Computed values

crystal & space group & case & theory & C–B separation averaged over 4 neighbours of the defect's carbon atom (64-site supercell, single-k-point sampling) [Å] \\
\hline
cubic BAs & F-43m & C on As's site, charge -1, Td symmetry & HSE06 at r2SCAN's lattice & 1.728 \\